{"formula": "CaAg2Zn2", "sg": "I4/mmm", "xc": "PET-MAD-S 1.6 (machine-learned potential)", "bulk modulus K [GPa]": 58}
{"formula": "tetragonal BiAu2Y2", "sg": "P4/mbm, No. 127", "xc": "PET-OMat-S (machine-learned potential)", "bulk modulus K [GPa]": 73}
{"formula": "Sc2LiAl2", "sg": "P4/mbm", "xc": "PET-OMAD-S (machine-learned potential)", "bulk modulus K [GPa]": 54}
{"formula": "tetragonal RuIr2TaSi2", "sg": "I4mm, No. 107", "xc": "MACE-MPA-0 (machine-learned potential)", "bulk modulus K [GPa]": 304}